First-principles data

Calculations on the Y-Sc-Rh compound Y$_5$Sc$_4$Rh$_4$ (I4/m, no. 87) with r2SCAN yield a resistivity–mean free path product along the worst axis of 35.4 ×10⁻¹⁶ Ω m². Calculations on the Sc-Mg-Au compound Sc$_2$Mg$_2$Au$_3$ (R$\bar{3}$m, no. 166) with r2SCAN yield a resistivity–mean free path product along the worst axis of 18.5 ×10⁻¹⁶ Ω m². Calculations on the cerium nickel silicide CeNi$_9$Si$_2$ (I4$_1$/amd, no. 141) with r2SCAN yield a resistivity–mean free path product along the worst axis of 31.6 ×10⁻¹⁶ Ω m². Calculations on the Hf-Zn-Ga compound Hf$_3$ZnGa$_3$ (C2/m, no. 12) with r2SCAN yield a resistivity–mean free path product along the worst axis of 32.4 ×10⁻¹⁶ Ω m².